DFT results

monoclinic Na2CoGaO4 (010) surface (C2/m), 5.9 Å film
functional: r2SCAN+rVV10
ionization potential (IP): 4.09 eV

3R-WS2 (R3m), sheet, 2 layers
functional: rev-vdW-DF2
remark: doubtful
E_vac − E_CBM: 3.98 eV

orthorhombic Hf2CN (010) surface (Pmmn), 9.2 Å film
functional: DFT-PBE
average nearest-neighbor distance: 2.208 Å
geometric slab thickness excluding atomic radii: 6.957 Å
minimum interatomic distance: 2.107 Å

ZrSnSe4 (P2/m), I substituting for Se (next to 2 Sn and 1 Zr), 1 in 16
functional: PBE+D3(BJ)
substitutional energy: -0.68 eV

rhombohedral AlCu (R-3m), neutral antisite Al on the Cu sublattice, 32-atom cell
functional: DFT-PBEsol
mean radial displacement of the defect's first coordination shell (positive outward): 0.026 Å
largest host-atom relaxation distance: 0.078 Å

As2Te3 (C2/m), sheet, 1 layer
functional: optB88-vdW
E_vac − E_CBM: 4.09 eV

cubic SiSn (110) surface (F-43m), 10.7 Å film, hydrogen-capped
functional: DFT-PBE
ionization potential (IP): 4.56 eV

AlSb (F-43m), (110) surface, 6.5 Å film
functional: DFT-PBEsol
E_surf: 0.66 J m-2